Computed values

the Bethe-Salpeter equation (on r2SCAN's bands) gives CsCdCl3 (cesium cadmium chloride) (P6_3/mmc, no. 194) a S1 exciton binding energy (BSE) of 0.858 eV, an E(first bright exciton) − E(S1) of 459 meV, an energy of the first non-dark singlet exciton relative to the lowest singlet of 459 meV, a total oscillator strength of the lowest bright exciton of 2.72 per nm³, a first bright exciton's oscillator strength in its most strongly absorbed polarisation of 4.1 per nm³ and a singlet–triplet energy gap ΔEST of 376.0 meV.
hybrid DFT (HSE06) predicts that O2 Sc2 Se1 (P-3m1, no. 164) has a calculated band gap of 2.11 eV.